Computed values

Crystal, Case, Functional, Remark, Fermi contact coupling A_iso of ¹⁷O [MHz], Smallest-magnitude ¹⁷O A-tensor principal component [MHz], ¹⁷O hyperfine coupling Ayy (intermediate-magnitude principal value) [MHz], ¹⁷O hyperfine coupling Azz (largest-magnitude principal value) [MHz]
underdense amorphous InGaZnO4 of density 4.75 g/cm³, "O atom (neighbours Zn at 1.88 Å (which has 3 O), Zn at 1.92 Å (4 O), In at 2.08 Å (6 O); 2.48 Å from the defect) with the most spin in its sphere at interstitial H (charge 0; as H on metal; nearest metals Zn at 1.6 Å, In at 2.1 Å, Zn at 3.2 Å, In at 3.5 Å and Ga at 3.6 Å)", r²SCAN, a learned potential made the glass; the structure isn't a minimum in HSE06; this form is never the stable one in HSE06, -38.0, -6.0, -7.0, -100
amorphous Ga-Zn mixed oxide with a molar Ga-to-Zn ratio of 2:1, "O atom (neighbours Ga at 1.85 Å (which has 4 O), Ga at 1.85 Å (4 O), Ga at 1.95 Å (4 O); 2.75 Å from the defect) at an O vacancy (charge +1; the missing O was bonded to 3 Ga; nearest metals Ga at 1.8 Å, Ga at 1.9 Å, Ga at 2.7 Å, Ga at 3.4 Å and Zn at 3.4 Å)", HSE06 on r2SCAN geometries, not checked against measurements; a learned potential made the glass; this form is never the stable one in HSE06, -76.7, -68.6, -68.9, -92.5
amorphous form of Ga2O3, "O atom (neighbours Ga at 1.82 Å (which has 3 O), Ga at 1.87 Å (5 O), Ga at 1.89 Å (5 O); 3.2 Å from the defect) at an O vacancy (charge +1; the missing O was bonded to 3 Ga; nearest metals Ga at 1.8 Å, Ga at 1.9 Å, Ga at 2.2 Å, Ga at 3.4 Å and Ga at 3.5 Å)", r²SCAN, not checked against measurements; a learned potential made the glass; this form is never the stable one in HSE06, -48.5, -40.4, -40.5, -64.5
"In-Ga-Zn oxide (amorphous, 1:3:2 metal atomic ratio)", "O atom (neighbours Ga at 1.85 Å (which has 3 O), Zn at 1.91 Å (5 O), Ga at 2.15 Å (5 O), In at 2.28 Å (6 O); 3.18 Å from the defect) at an O vacancy holding one H (charge 0; as H on metal; the missing O was bonded to 2 Ga and 1 Zn; nearest metals Ga at 1.8 Å, Ga at 1.9 Å, Zn at 2.6 Å, Ga at 3.5 Å and Zn at 3.6 Å)", r²SCAN, not checked against measurements; a learned potential made the glass; this form is never the stable one in HSE06, -48.2, -38.1, -38.3, -68.3
amorphous In-Ga-Zn oxide (In:Ga:Zn = 2:3:1), "O atom (neighbours Ga at 1.85 Å (which has 4 O), Zn at 1.92 Å (4 O), In at 2.08 Å (4 O); 3.16 Å from the defect) at an O vacancy holding one H (charge 0; as H on metal; the missing O was bonded to 1 In and 2 Ga; nearest metals Ga at 1.9 Å, In at 1.9 Å, Ga at 2.1 Å, Ga at 3.1 Å and Ga at 3.6 Å)", r²SCAN, not checked against measurements; a learned potential made the glass; this form is never the stable one in HSE06, -57.9, -49.1, -49.3, -75.4
amorphous Ga-Zn oxide (Ga:Zn = 1:2), "O atom (neighbours Ga at 1.87 Å (which has 4 O), Ga at 1.87 Å (4 O), Ga at 1.91 Å (3 O); 3.04 Å from the defect) at an O vacancy holding one H (charge 0; as H on metal; the missing O was bonded to 1 Ga and 3 Zn; nearest metals Ga at 2.0 Å, Zn at 2.0 Å, Zn at 2.3 Å, Zn at 2.6 Å and Ga at 3.5 Å)", HSE06 on r2SCAN geometries, not checked against measurements; a learned potential made the glass; this form is never the stable one in HSE06, -91.0, -82.0, -82.0, -109
amorphous In-Ga-Zn oxide (In:Ga:Zn = 3:2:1), "O atom (neighbours Ga at 1.83 Å (which has 3 O), Ga at 2.10 Å (6 O), In at 2.17 Å (4 O), In at 2.36 Å (6 O); 3.2 Å from the defect) at an O vacancy (charge +1; the missing O was bonded to 1 In, 2 Ga and 1 Zn; nearest metals In at 2.0 Å, Ga at 2.0 Å, Zn at 2.5 Å, Ga at 2.5 Å and Ga at 3.5 Å)", r²SCAN, not checked against measurements; a learned potential made the glass; this form is never the stable one in HSE06, -31.5, -18.4, -18.8, -57.2
"In-Ga-Zn oxide (amorphous, 1:1:4 metal atomic ratio)", "O atom (neighbours Zn at 2.05 Å (which has 5 O), Zn at 2.05 Å (4 O), In at 2.15 Å (5 O), In at 2.22 Å (4 O); 2.39 Å from the defect) at an O vacancy (charge +1; the missing O was bonded to 2 In and 2 Zn; nearest metals In at 1.7 Å, Zn at 2.0 Å, Zn at 2.3 Å, Ga at 3.0 Å and In at 3.1 Å)", r²SCAN, not checked against measurements; a learned potential made the glass; this form is never the stable one in HSE06, -37.7, -26.9, -27.1, -59.2
amorphous Ga-Zn mixed oxide with a molar Ga-to-Zn ratio of 1:5, "O atom (neighbours Zn at 1.89 Å (which has 3 O), Zn at 1.99 Å (3 O), Zn at 1.99 Å (4 O), Zn at 2.05 Å (4 O); 2.97 Å from the defect) at an O vacancy (charge +1; the missing O was bonded to 5 Zn; nearest metals Zn at 2.2 Å, Zn at 2.2 Å, Zn at 2.3 Å, Zn at 2.4 Å and Zn at 2.7 Å)", HSE06 on r2SCAN geometries, not checked against measurements; a learned potential made the glass; it may ionize in a larger cell; this form is never the stable one in HSE06, -83.0, -73.0, -74.0, -102
"In-Ga-Zn oxide (amorphous, 2:1:3 metal atomic ratio)", "O atom (neighbours Zn at 2.03 Å (which has 4 O), In at 2.08 Å (4 O), In at 2.25 Å (4 O), In at 2.31 Å (6 O); 2.71 Å from the defect) at an O vacancy (charge +1; the missing O was bonded to 2 In, 1 Ga and 1 Zn; nearest metals In at 1.9 Å, Zn at 2.2 Å, Ga at 2.3 Å, In at 2.8 Å and Zn at 3.7 Å)", HSE06 on r2SCAN geometries, not checked against measurements; a learned potential made the glass; this form is never the stable one in HSE06, -67.4, -54.9, -55.7, -91.5
"In-Ga-Zn oxide (amorphous, 3:1:1 metal atomic ratio)", "O atom (neighbours In at 2.04 Å (which has 4 O), In at 2.20 Å (5 O), In at 2.36 Å (5 O), In at 2.47 Å (6 O); 2.14 Å from the defect) at an O vacancy (charge +1; the missing O was bonded to 2 In and 1 Ga; nearest metals In at 1.7 Å, Ga at 2.0 Å, In at 2.3 Å, In at 3.0 Å and In at 3.4 Å)", HSE06 on r2SCAN geometries, not checked against measurements; a learned potential made the glass; it may ionize in a larger cell; this form is never the stable one in HSE06, -70.8, -62.1, -62.3, -88.0
amorphous In-Ga mixed oxide with a molar In-to-Ga ratio of 1:1, "O atom (neighbours In at 2.17 Å (which has 5 O), In at 2.20 Å (5 O), In at 2.31 Å (7 O), In at 2.33 Å (6 O); 3.06 Å from the defect) at an O vacancy (charge +1; the missing O was bonded to 3 In and 1 Ga; nearest metals In at 2.1 Å, In at 2.2 Å, In at 2.5 Å, Ga at 3.2 Å and Ga at 3.2 Å)", r²SCAN, not checked against measurements; a learned potential made the glass; this form is never the stable one in HSE06, -49.4, -42.3, -43.1, -62.9